| formula | space group | system | functional | remark | result |
|---|---|---|---|---|---|
| GaAl2N3 | Immm | +1.5% biaxial strain in the (010) plane, other dimensions held | r²SCAN | - | ⟨dNN⟩ 2.044 Å; shortest Ga–X distance (X in the first shell) 2.051 Å; maximum distance from Ga to its first-shell neighbors 2.120 Å |
| Mn2C | I4/mcm | on the lattice of Mn2B | r²SCAN | - | lowest zone-center optical phonon frequency (negative if imaginary) -326.2 1/cm |
| Be2Al2Si2P5N | P1, #1 | -1.2% uniaxial strain along [100] | r²SCAN | doubtful | static εr 11.3 |
| LaY2ZrO | P4/mmm, #123 | - | SCAN+rVV10 | - | ΔHf -1.25 eV atom⁻¹ |